Formula  Case  Method  Remark  net Bader charge of the boron atom in the ground state [e]  B Bader charge (core-hole state, incl. hole charge) [e]  Increase in the adsorbate's Bader electron population with the core hole (an overestimate of the charge transfer)
Ru(0001)-p(2×2)-O (θ = 1/4, hcp sites)  B atom (bonded to 4 H and B) of intact adsorbed B2H6, surface coverage 0.99 nm⁻²  r2SCAN on r2SCAN+rVV10 geometries  at best metastable, as a reacted form is lower  1.81  -0.19  0.76